Computed values

| Formula | Space group | Case | Method | Remark | Result | observed |
|---|---|---|---|---|---|---|
| SbAs3Se6 | P21/m | - | HSE | - | theoretical bandgap energy 0.94 eV | - |
| thallium scandium nitride (TlSc4N3) | P63/mmc | - | r²SCAN | - | density ρ 6.21 g/cm3; energy relative to the most stable decomposition products -3 meV/atom; cohesive energy 5.81 eV/atom; density of states at the Fermi level 0.21 per eV per atom | - |
| gadolinium aluminum sulfide (Gd3AlS6) | Cmc21 | - | r²SCAN | without LO-TO splitting | highest optical phonon frequency at Γ 459 cm⁻¹ | - |
| Ga2S | P-3m1 | - | r2SCAN+rVV10 | - | shear modulus 34 GPa; E 84 GPa | - |
| scandium sulfide (Sc3S4) | Cmmm | - | anisotropic Eliashberg theory in r2SCAN | - | anisotropic Eliashberg Tc (r2SCAN, with any spin-orbit correction) 0.2 K | - |
| olivine-type cadmium orthogermanate | Pnma | - | the Bethe-Salpeter equation (on r2SCAN's bands) | - | Eb^BSE (lowest singlet exciton) 0.249 eV; offset above S1 of the lowest singlet exciton that is not optically dark 249 meV | - |
| Fe6BC | Pmc21 | - | r²SCAN | - | density ρ 7.63 g/cm3; energy relative to the most stable decomposition products 97 meV/atom; cohesive energy 5.22 eV/atom; density of states at the Fermi level 0.54 per eV per atom | - |
| YAu2Si2 | I4/mmm | - | GGA-PBEsol | - | bulk modulus B0 131 GPa | - |
| Li2CuSn2 intermetallic | I41/amd | (116)-oriented surface | r2SCAN+rVV10 | - | surface energy 0.93 J/m² | - |
| calcium cobalt phosphide (CaCo2P2) | I4/mmm | - | r²SCAN | - | density ρ 5.20 g/cm3; energy relative to the most stable decomposition products -43 meV/atom; cohesive energy 4.51 eV/atom; density of states at the Fermi level 0.43 per eV per atom | - |
| enargite (Cu3AsS4) | - | - | r2SCAN+rVV10 | - | density ρ 4.58 g/cm3; energy relative to the most stable decomposition products 25 meV/atom; cohesive energy 3.75 eV/atom | density = 4.46 g/cm³ (enargite, 299 K, X-ray cell volume) |
| Na2ZnGeO4 | Pc | temperature: 300, mass of: Ge, mass: 28.1 | Boltzmann equation in r2SCAN, with Ge's mass set to 28.1 | - | relative coherence contribution to the lattice thermal conductivity at 300 K (BTE, r2SCAN, one element's mass changed) 6.00 %; r2SCAN BTE 4ph share of heat-carrying phonon scattering at T = 300 K with mass substitution on one element 9.0 %; phonon mean free path at 50% cumulative lattice thermal conductivity at 300 K (BTE, r2SCAN, one element's mass changed) 61.1 nm; r2SCAN phonon thermal conductivity in the a direction at 300 K from Boltzmann transport theory with one element's mass artificially altered 6.49 W/(m·K); r2SCAN lattice thermal conductivity κ_lat in the b direction at 300 K from the Boltzmann transport equation with one element's mass altered 5.09 W/(m·K); phonon thermal conductivity in the c direction at 300 K from the BTE with r2SCAN force constants and one element assigned a different mass 7.26 W/(m·K) | - |